formula & space group & system & theory & result \\
\hline
Mn$_5$FeGe$_3$ & P6$_3$/mcm & (11$\bar{2}$0) facet & DFT-r2SCAN & work function 4.51 eV \\
Fe$_5$N & P2/m & - & DFT-r2SCAN & volume 11.1 Å³/atom \\
Y$_3$AlN$_4$ & Pmn2$_1$ & - & DFT-r2SCAN & density 5.29 g/cm³; energy above competing phases 80 meV/atom; cohesive energy 6.19 eV/atom \\
MgMn$_2$ZnSn$_2$ & P4mm & - & DFT-r2SCAN & formation energy -0.06 eV/atom \\
BeCoAlO4 & Pnma & - & r2SCAN+U & density 4.63 g/cm³; energy above competing phases 34 meV/atom \\
BaCo$_2$O$_3$ & I4$_1$/amd & - & DFT-r2SCAN & largest atomic moment 0.91 μB; magnetisation 0.00 T; lead of parallel spins over the best other order -35 meV per magnetic atom \\
CoAlO$_3$ & P2$_1$/c & spin-restricted & r2SCAN+U & formation energy -2.14 eV/atom \\
2H-tungsten telluride & P6$_3$/mmc & - & r2SCAN+rVV10 & volume 25.7 Å³/atom \\